- CH3 adsorbed on Ru(0001) precovered with 1.9 (EtCp) per nm², 1.59 nm² cell: optB88-vdW//rev-vdW-DF2 (remark: the same calculation in rev-vdW-DF2 missed its lab check on clean surfaces; the clean surface's cell may differ in width) adsorption energy penalty vs. the clean surface (positive = weaker binding) 0.20 eV
- atomic O adsorbed on Ir(111) precovered with 5.0 O per nm², 1.61 nm² cell: r2SCAN+rVV10//rev-vdW-DF2 (remark: the same calculation in rev-vdW-DF2 missed its lab check on clean surfaces; the clean surface's cell may differ in width) adsorption energy penalty vs. the clean surface (positive = weaker binding) 0.28 eV
- H2(ads) on Cl-precovered Rh(111) with an Cl areal density of 4.0 × 10^14 cm⁻², slab area 1.01 × 10⁻¹⁴ cm² per cell: r2SCAN+rVV10//rev-vdW-DF2 (remark: the same calculation in rev-vdW-DF2 missed its lab check on clean surfaces; it may split as it lands; the slab's lower magnetic state isn't used) adsorption energy penalty vs. the clean surface (positive = weaker binding) 0.13 eV
- Cu(acac)2 adsorbed on Al-terminated θ-CuAl2(001) precovered with 1.6 CH3CH(CH2)CH3 per nm², 1.83 nm² cell, acac: acetylacetonate: RPBE//rev-vdW-DF2 (remark: the same calculation in rev-vdW-DF2 missed its lab check on clean surfaces; a bond is so stretched that an adsorbate may be little more than its pieces; the layer rearranges into a lower form than its reference; a pose with a barely broken bond is lower; an adsorbed state may be short-lived; it may split as it lands; it binds differently on the clean surface) adsorption energy penalty vs. the clean surface (positive = weaker binding) 0.36 eV
- Ni(iPr-amd)2 adsorbed on Al/Ni-terminated NiAl(110) precovered with 0.6 iPr-amd per nm², 1.64 nm² cell, iPr-amd: N,N'-diisopropylacetamidinate: optB88-vdW//rev-vdW-DF2 (remark: the same calculation in rev-vdW-DF2 missed its lab check on clean surfaces; it binds differently on the clean surface) adsorption energy penalty vs. the clean surface (positive = weaker binding) 0.86 eV
- MoCl5 adsorbed on Si-terminated tetragonal MoSi2(112) precovered with 7.3 H per nm², 1.24 nm² cell: RPBE//rev-vdW-DF2 (remark: the same calculation in rev-vdW-DF2 missed its lab check on clean surfaces; the layer rearranges into a higher form than its reference, and a lower one may exist; it may split as it lands; an adsorbed state may be short-lived; it binds differently on the clean surface) adsorption energy penalty vs. the clean surface (positive = weaker binding) 1.16 eV
- MoBr4(ads) on B-precovered Mo(110) with an B areal density of 23.2 × 10^14 cm⁻², slab area 1.12 × 10⁻¹⁴ cm² per cell: optB88-vdW//rev-vdW-DF2 (remark: the same calculation in rev-vdW-DF2 missed its lab check on clean surfaces; an adsorbed state may be short-lived; it may split as it lands; it binds differently on the clean surface) adsorption energy penalty vs. the clean surface (positive = weaker binding) 5.42 eV
- SiHI2 adsorbed on Si-terminated CoSi2(111) precovered with 16.1 Si per nm², 1.12 nm² cell: optB88-vdW//rev-vdW-DF2 (remark: the same calculation in rev-vdW-DF2 missed its lab check on clean surfaces; an adsorbed state may be short-lived) adsorption energy penalty vs. the clean surface (positive = weaker binding) 0.26 eV